Compound; Case; Theory; Result
the gas-phase protolysis In(CH3)3 + HN(CH3)2 → In(N(CH3)2)(CH3)2 + CH4; -; ωB97X-D3(BJ); "r(In–N) for the bond formed in the first product 2.02 Å; Mayer bond order (MBO) of the newly formed In–N bond in the first product 0.99; In Hirshfeld charge (first product) 0.60 e; length of the new hydrogen–carbon bond in the second reaction product 1.10 Å; Mayer's bond order for the new hydrogen-carbon bond in the second-listed product 1.00"
hydrolysis TS of the In-N bond in the InN cluster model InCl2(H2O)-NHIn(OH)2(H2O), solvated in water; "3 further explicit waters, in pure water, hydrolysis; at this point: In-N breaks and 2 H transfers"; B3LYP-D4/C-PCM; "In–N distance to the leaving group 2.878 Å; imaginary frequency magnitude 163 cm⁻¹"